DFT results

| Compound | Symmetry | System | Theory | Cleaving energy [J m-2] |
|---|---|---|---|---|
| alpha-GeSe | Pnma | sheet, 4 layers | rev-vdW-DF2 | 0.5 |
| Bi₂Te₂Se | #166 | free-standing 2D crystal, 3L | PBE+D3(BJ) | 0.4 |